Calculated properties

1. trigonal Li6 Nb2 O6 Ta1 (P-31m): DFT-PBEsol (remark: doubtful: the cell and its end members may not have kept one structure) energy of mixing from Li2TaO2 and Li2NbO2 in the P-3m1 structure -1.302 meV/atom